Simulation summary

We ran HSE06 on r2SCAN geometries on cadmium-doped BAs (F-43m) with a dopant concentration of 5.7×10²⁰ atoms/cm³ (1.56% of the boron replaced) (neutral dopants in a periodic supercell, undoped r2SCAN lattice parameters, without SOC) (remark: not checked against measurements; its carriers are neither clearly free nor bound; the valence band edge is ill-defined) and found that its shift of the lowest VBM sublevel (doped − undoped) is -0.427 eV, its share of the valence-band-edge spectral weight in the lowest split level is 36 %, its shift caused by doping in the second lowest of the levels split from the top of the valence band is 0.325 eV and its spectral weight of the second-lowest VBM-derived level is 62 %.
We ran HSE06 on r2SCAN geometries on substitutionally Sn-doped MgZnO2 (Pmc21, 6.25% of Mg sites, 1.3×10²¹ cm⁻³) (ordered alloy, neutral dopants in a periodic supercell, undoped r2SCAN lattice parameters, without SOC) (remark: not checked against measurements) and found that its shift of the lowest VBM sublevel (doped − undoped) is -0.113 eV, its share of the valence-band-edge spectral weight in the lowest split level is 50 %, its shift caused by doping in the second lowest of the levels split from the top of the valence band is 0.109 eV and its spectral weight of the second-lowest VBM-derived level is 39 %.
When GaN (space group P63mc) doped with 1.2×10²¹ cm⁻³ Sn (2.78% of the N sublattice) (neutral dopants in a periodic supercell, undoped r2SCAN lattice parameters, without SOC) is calculated with TASK on r2SCAN geometries (remark: not checked against measurements), the shift due to doping of the lowest-energy majority-spin level arising from the splitting of the valence band maximum (VBM) is -0.122 eV, the majority-spin VB edge spectral weight in the lowest split component is 79 %, the shift due to doping of the second-lowest majority-spin level arising from the splitting of the valence band maximum (VBM) is 1.752 eV and the spectral weight of the second-lowest VBM-derived level (majority spin) is 11 %.
When Ge (Fd-3m) with Cd on 1.56% of the Ge sites (6.8×10²⁰ cm⁻³) (periodic array of neutral dopants, at the undoped r2SCAN lattice, no spin-orbit coupling, conduction band edge taken at L) is calculated with r²SCAN (remark: not checked against measurements), the shift of the lowest VBM sublevel (doped − undoped) is -0.655 eV, the share of the valence-band-edge spectral weight in the lowest split level is 18 %, the shift caused by doping in the second lowest of the levels split from the top of the valence band is 0.275 eV and the spectral weight of the second-lowest VBM-derived level is 80 %.